| Crystal | Space group | Case | Method | Remark | Mean electron effective mass [electron masses] |
|---|---|---|---|---|---|
| C2H6Hg | P21/c | at 0.5 GPa | rev-vdW-DF2 | - | 0.84 |
| monoclinic ZrO2 | - | +6.75% shear strain between [100] and [010] | HLE17 | doubtful | 2.36 |